First-principles data

CuPt-type PdAg, face: (0 1 2), rich: Ag; DFT-r2SCAN; surface energy of the lowest termination of (012) at the Ag-rich limit: 1.04 J/m²; work function of the lowest termination of (012) at the Ag-rich limit: 4.48 eV